Calculated properties

Within HSE, CrLi8 (I4/mmm) (on the lattice of CrAu8) is found to have a net magnetic moment of 0.6 μB/atom.

Within rMS-RPBEl, NiCoLaAs2 (I-4m2, tetragonal) (-1% uniaxial deformation along [001]) (remark: doubtful: it relaxed to a cell whose proportions differ from the given one's by over 8%) is found to have a net magnetic moment of 0.3 μB/atom.

BaMoPO6 (P312) was studied in HSE (remark: not the ground state), where its net magnetic moment equals 0.1 μB/atom.

MnS2 (R-3m) was studied in r²SCAN, where its net magnetic moment equals 1.0 μB/atom.

Cu2NiRh (Pmm2, orthorhombic) was studied in GGA-PBEsol, where its net magnetic moment equals 0.2 μB/atom.

V2HfS4 (Imma, orthorhombic) was studied in r²SCAN, where its net magnetic moment equals 0.0 μB/atom.

Within LDA (VWN), MnPd5 (P-62m) (remark: not the ground state) is found to have a net magnetic moment of 0.8 μB/atom.

Within AM05, CoB (P63/mmc, hexagonal) (same cell size and shape as IrB) is found to have a net magnetic moment of 0.0 μB/atom.

PbMnSeTe (P4mm, tetragonal) was studied in rVV10 (remark: not the ground state), where its net magnetic moment equals 1.2 μB/atom.

SrVO2 (C2/m) was studied in rMGGAC, where its net magnetic moment equals 0.0 μB/atom.

Within rSCAN, B2 CoSi is found to have a net magnetic moment of 0.5 μB/atom.

chalcopyrite FeAgSe2 was studied in r²SCAN, where its net magnetic moment equals 0.0 μB/atom.

Within GGA-PBEsol, TiWS3Te (P3m1, trigonal) is found to have a net magnetic moment of 0.0 μB/atom.

AlNiO3 (R-3, rhombohedral) was studied in WC, where its net magnetic moment equals 0.2 μB/atom.

Within optB86b-vdW, CrTiLi2S4 (P2/m, monoclinic) (remark: doubtful) is found to have a net magnetic moment of 0.3 μB/atom.

Within GGA-PBEsol, Ni5Mn (P-6m2, hexagonal) is found to have a net magnetic moment of 0.5 μB/atom.